Crystal  Symmetry  System  Functional  Remark  Result
Pt2VNiGe2  P-4m2  -  PBEsol  -  computed bandgap energy 0.00 eV
K2UO4  I4/mmm  -  r2SCAN+D3(BJ)  -  static dielectric constant ε_0 11.5
ordered PbMg2S0.5Se2.5  P3m1  -  PET-OMat-S (machine-learned potential)  without LO-TO splitting  maximum zone-center phonon frequency (no LO-TO splitting) 294 cm⁻¹
Sc2AlSe  R3m  -  rSCAN  -  average DOS within approximately ±0.2 eV of the Fermi level 0.612 states/eV per atom; avg. Fermi velocity v_F 3.153 10⁵ m/s
C14H12CoN2O10  P-1  at 8 GPa  LDA  -  highest spin moment of any atom 0.000 Bohr magnetons
Ti3SbO2  P-3m1  at 12 GPa  r²SCAN  -  average DOS within approximately ±0.2 eV of the Fermi level 0.735 states/eV per atom
SrAuBi  R3m  -  r²SCAN  -  heat of formation -0.80 eV per atom
Zr6WPd  I4/mmm  -  SevenNet-0 (machine-learned potential)  -  volume 21.4 A^3/atom
KScTe2  P6_3/mmc  -  r²SCAN  -  lowest ω_opt(Γ) (< 0 if imaginary) 31.59 cm⁻¹
SrCoNiP2  C2  -  SCAN+rVV10  doubtful: it includes the strain energy of another functional's geometry  energy relative to the ordered I-4m2 structure -0.606 meV atom⁻¹
Cs2KRhCl6  Fm-3m  -  PET-OMat-S (machine-learned potential)  -  longitudinal wave speed c_L in a polycrystal 3.037 km s⁻¹; polycrystalline shear wave velocity 1.627 km s⁻¹; Debye temperature from elastic wave velocities 171.3 K
Rh2MnSe6  C2/m  -  optPBE-vdW  -  magnetic moment 0.18 μB/atom